{"formula": "amorphous InGaZnO4 (cooled at 3 K/ps)", "case": "Ga atom (bonded to 4 O at 1.83 to 1.86 Å) (the higher in coupling of 2 such), defect-free, quenched sample 7", "xc": "HSE06 on r2SCAN geometries", "remark": "such values missed their lab check; a learned potential made the glass", "⁷¹Ga NMR quadrupolar coupling parameter C_Q [MHz]": 13.3}
{"formula": "am-Ga₂O₃", "case": "Ga atom (bonded to 4 O; 3.03 Å from the defect) at an O vacancy (charge +2; the missing O was bonded to 3 Ga; nearest metals Ga at 1.7 Å, Ga at 2.0 Å, Ga at 2.0 Å, Ga at 3.0 Å and Ga at 3.5 Å)", "xc": "HSE06 on r2SCAN geometries", "remark": "such values missed their lab check; a learned potential made the glass; includes a lasting rearrangement of the glass", "⁷¹Ga NMR quadrupolar coupling parameter C_Q [MHz]": 20.7}